DFT results

compound  space group  case  functional  result
GeSeTe  P2₁/m, #11  nanosheet, 2 ML  rVV10  calculated band gap 0.00 eV
La₂Ni₄GaSi₃  P4̄m2, #115  -  HSE06  density of states within about 0.4 eV of the Fermi level 0.515 states/eV per atom